compound & space group & case & functional & bulk modulus [GPa] \\
\hline
RbNa5As2 & Immm & - & PET-OMat-S (machine-learned potential) & 14 \\
Ti2N2Se & P-3m1 & on the lattice of Ti2N2S & MACE-MPA-0 (machine-learned potential) & 186 \\